Simulation summary

Formula & Space group & Case & Method & Volume [Å³ per atom] \\
\hline
VNbSe$_8$ & #89 & - & r2SCAN meta-GGA & 22.3 \\
CoGeNS2 & C2/m & - & r2SCAN+rVV10 & 17.0 \\
HfLaSbO$_6$ & #2 & - & r2SCAN+rVV10 & 13.1 \\
YKGe$_2$ & #63 & NM calculation & r2SCAN meta-GGA & 28.5 \\